Calculated properties

HfNi6As (No. 123)
functional: r2SCAN
formation energy per atom: -0.3 eV/atom